quartz (silicon dioxide) [P3_221, #154], P–vacancy complex (PSi–VSi), spin magnetic moments of 2 and 1 μB in charge states +1 and 0, respectively by DFT-r2SCAN (remark: one vibration describes it poorly; from an extrapolated curve; such values missed their lab check) → mean number of phonons emitted (Huang–Rhys factor) on relaxing in charge state +1 from the charge 0 geometry 33, mean number of phonons emitted (Huang–Rhys factor) on relaxing in charge state 0 from the charge +1 geometry 66